First-principles data

Calculations on the recoil ejection of HfF4 from the surface of fluorinated m-HfO2(001) (7.6 bridging F nm⁻²), further modified with 0.9 nm⁻² of O each replaced by 2 F (HfF4 incl. shared ligands, outward surface-normal kick, 3 Hf-O, 3 F-Hf surface bonds, Hf 1.70 Å below the top atom, 1.06 nm² cell, 0 K) with DFT (r2SCAN) yield an average Hf-O bond length to the surface before the kick of 2.19 Å, an average F-Hf bond length to the surface before the kick of 2.07 Å, a mean hafnium-fluorine bond length within the group before the kick of 2.04 Å, a net Bader (AIM) charge on the group in the pre-recoil state of -0.13 e, a Bader charge on the kicked Hf atom before the kick of 2.74 e and a mean Bader charge on the bonded Hf neighbors before the kick of 2.68 e.